DFT results

trigonal VZr₆Sb₂ (P31m), Pb atom occupying a Sb lattice site (Pb_Sb), 1 out of 6 | DFT-LDA | average DOS within approximately ±0.4 eV of the Fermi level: 0.915 states/eV per atom
trigonal TiSi₂ (P3₂12) | SCAN+rVV10 | average DOS within approximately ±0.4 eV of the Fermi level: 0.386 states/eV per atom
tetragonal V₂TaTiGe₂ (P4mm), Zr atom occupying a Ta lattice site (Zr_Ta), 1 out of 4 | HISS | average DOS within approximately ±0.4 eV of the Fermi level: 0.298 states/eV per atom
tetragonal AlGa₃Pt₄Ca₂ (P4̄m2) | HISS | average DOS within approximately ±0.4 eV of the Fermi level: 0.327 states/eV per atom
Ti7CN6 (C2/m), neutral Ti vacancy (site 4 of 4), 42-atom cell | DFT (PBEsol) | average DOS within approximately ±0.4 eV of the Fermi level: 0.331 states/eV per atom
beta-Cr₂N (P3̄1m), In atom occupying a Cr lattice site (In_Cr), 1 out of 18 | HSE06 hybrid DFT | average DOS within approximately ±0.4 eV of the Fermi level: 0.617 states/eV per atom
rhombohedral Sn₂AuPd₃Sb₆ (R3̄), neutral Pd-on-Sn antisite (Pd_Sn), 24-atom simulation cell | MS0 | average DOS within approximately ±0.4 eV of the Fermi level: 0.377 states/eV per atom
cubic V₄Cu₃NaO₁₂ (Im3̄), Cd atom occupying a Cu lattice site (Cd_Cu), 1 out of 6 | DFT (PBEsol) (remark: doubtful: the cells may differ in a second way, such as a distortion that only some of them made, so their differences needn't come from the stated change) | average DOS within approximately ±0.4 eV of the Fermi level: 0.316 states/eV per atom
monoclinic Zr₈C₃N₅ (Cm) | BEEF-vdW | average DOS within approximately ±0.4 eV of the Fermi level: 0.267 states/eV per atom
B20 NiSi, Mg atom occupying a Ni lattice site (Mg_Ni), 1 out of 16 | BEEF-vdW | average DOS within approximately ±0.4 eV of the Fermi level: 0.395 states/eV per atom
1T-HfTe₂ (P3̄m1), Pt atom occupying a Hf lattice site (Pt_Hf), 1 out of 9 | HSE12 (remark: doubtful: the average over energy may be far from the value at the Fermi level itself, and can even change the other way) | average DOS within approximately ±0.4 eV of the Fermi level: 0.091 states/eV per atom
cubic Pd₃Te₄ (Fd3̄m) | vdW-DF3-opt1 | average DOS within approximately ±0.4 eV of the Fermi level: 0.581 states/eV per atom
CoNiB (Fdd2) | HSEsol | average DOS within approximately ±0.4 eV of the Fermi level: 0.399 states/eV per atom
tetragonal Al₇AgLa₂ (P4̄m2), Ge atom occupying an Al lattice site (Ge_Al) (site 2 of 5), 1 out of 28 | DFT (PBEsol) | average DOS within approximately ±0.4 eV of the Fermi level: 0.398 states/eV per atom
triclinic Cu₁₁CaSi (P1̄), neutral H interstitial (Hᵢ), 26-atom simulation cell | r2SCAN+D3(BJ) | average DOS within approximately ±0.4 eV of the Fermi level: 0.295 states/eV per atom
triclinic Hf₅ScN₅ (P1̄), S atom occupying a N lattice site (S_N) (site 1 of 3), 1 out of 15 | r2SCAN+SOC | average DOS within approximately ±0.4 eV of the Fermi level: 0.319 states/eV per atom
tetragonal GaRu₃Ti₂ (P4/mmm), neutral missing Ru atom (v_Ru) (next to 8 Ti), 24-atom simulation cell | BEEF-vdW (remark: doubtful) | average DOS within approximately ±0.4 eV of the Fermi level: 0.558 states/eV per atom
tetragonal TiWO₄ (I4₁md) | DFT-LDA | average DOS within approximately ±0.4 eV of the Fermi level: 0.521 states/eV per atom
Au13Cu3 (Amm2), Pt substituting for Au (site 4 of 7), 1 in 26 | HISS | average DOS within approximately ±0.4 eV of the Fermi level: 0.212 states/eV per atom
WC-type RuB, N atom occupying a B lattice site (N_B), with 25% nitrogen | rSCAN | average DOS within approximately ±0.4 eV of the Fermi level: 0.387 states/eV per atom
monoclinic Pt₂S₂SeTe (P2/m), neutral Pt-on-Te antisite (Pt_Te), 24-atom simulation cell | rVV10 | average DOS within approximately ±0.4 eV of the Fermi level: 0.218 states/eV per atom
orthorhombic Zn₅Ag₅Ca₂ (Pmmm), Y atom occupying a Ca lattice site (Y_Ca) (next to 10 Ag and 8 Zn), 1 out of 4 | vdW-DF-C09 | average DOS within approximately ±0.4 eV of the Fermi level: 0.445 states/eV per atom
tetragonal BiSn₃Pd₄Ba₂ (P4̄m2), Mg atom occupying a Sn lattice site (Mg_Sn) (4-fold site), 1 out of 9 | rev-vdW-DF2 | average DOS within approximately ±0.4 eV of the Fermi level: 0.531 states/eV per atom
hexagonal Ga₄Au₆SrBa (P6/mmm) | r2SCAN+D4 (remark: doubtful) | average DOS within approximately ±0.4 eV of the Fermi level: 0.441 states/eV per atom